Computed values

rSCAN predicts that MnP-type WP (Pnma) has an average DOS within approximately ±0.2 eV of the Fermi level of 0.366 states/eV per atom.
B3PW91 predicts that Li3NbO4 (I4/mmm) has a calculated E_g (direct) of 2.995 eV.
HISS+SOC gives Ba6MgZnS8 (R32) (remark: without LO-TO splitting) an ω_max(Γ) of 451 cm⁻¹.
r2SCAN+D3(BJ) predicts that ordered Cd0.8Mg0.2S0.8Se0.2 (R3m) ((11-20) in-plane biaxial strain of +2.4%, no out-of-plane cell relaxation) has a calculated E_g (direct) of 1.208 eV.
vdW-DF2 predicts that SrPbSO6 (P312) (on the lattice of CaPbSO6) has a frequency of the lowest Γ-point optical mode (negative values denote imaginary frequencies) of -47.00 cm⁻¹.
r²SCAN predicts that Ac2O2Se (P-3m1) has a static dielectric constant κ of 14.2.
r²SCAN predicts that MgCeSn (I4/mmm) (under biaxial strain of +1% in the (100) plane) has a total magnetic moment per atom of 0.39 μB per atom.
r²SCAN predicts that AuCu4Ag (F-43m) has an average DOS within approximately ±0.2 eV of the Fermi level of 0.310 states/eV per atom.
LDA gives CdTa2O6 (Imm2) a calculated bandgap energy of 2.61 eV.
Stillinger-Weber (force field) predicts that Cd2HgS2Te (P3m1) has an incompressibility of 54 GPa.
HSE predicts that CuPtAg4 (C2/m) has an atomic volume of 16.3 Å^3/atom.
HSE gives TeO2 (Fdd2) a lattice parameter a of 8.258 angstrom, a cell parameter along the b axis of 10.34 angstrom, a crystal density of 5.453 g cm⁻³, an average nearest-neighbor distance of 1.871 angstrom, a minimum first-shell coordination distance d_min of O of 1.871 angstrom and a longest O bond length in the first coordination shell of 2.113 angstrom. As measured, TeO2 (tetragonal, P41212) has a density of 6.018 g/cm³ (298 K, X-ray density).